DFT results

| Formula | Space group | Method | Bulk modulus B [GPa] | experiment |
|---|---|---|---|---|
| rock-salt LiBr | Fm-3m | DFT (PBEsol) | 29 | bulk modulus 23.8 GPa (rocksalt, 293 K) |